{"formula": "amorphous InGaZnO4 with a low mass density of 4.75 g cm⁻³", "case": "O atom (bonded to 1 In, 1 Ga and 1 Zn; 2.87 Å from the defect) at an O vacancy holding two H (charge 0; as two H on metals; the missing O was bonded to 2 In and 1 Ga; nearest metals Ga at 1.9 Å, In at 2.3 Å, In at 2.3 Å, In at 3.5 Å and Zn at 4.0 Å)", "xc": "HSE06 on r2SCAN geometries", "remark": "such values missed their lab check; a learned potential made the glass; the sign means little, as η is near 1", "electric quadrupole coupling constant C_Q of the O-17 nucleus [MHz]": -5.00}